When strontium titanium tin oxide (Sr₂TiSnO₆) (space group I4/m) (+1.6% strain applied along the [100] axis) is calculated with r2SCANh, the computed band gap is 4.38 eV. When AlInGa6P2As6 (space group Cm) (+2.25% shear strain between [100] and [010]) is calculated with GLLB-SC, the computed band gap is 1.29 eV. We ran PBE+D3(BJ) on ZrSeTe (space group P-6m2) (+1% uniaxial strain along [11-20]) and found that its elastic strain energy is 0.366 meV per atom and its uniaxial tensile stress (negative in compression) is 0.384 GPa. We ran PET-OMat-S (machine-learned potential) on scandium indium aluminum nitride (Sc₂InAl₃N₆) (space group Cm) and found that its isotropic shear modulus μ (Hill approximation) is 119.1 GPa, its modulus of elasticity (Hill average) is 294.9 GPa, its Poisson's ratio (Voigt–Reuss–Hill average) is 0.238, its longitudinal acoustic velocity (polycrystalline average) is 8.368 km s⁻¹, its shear sound speed (polycrystalline) is 4.906 km s⁻¹ and its Debye temperature (elastic) is 743.3 K.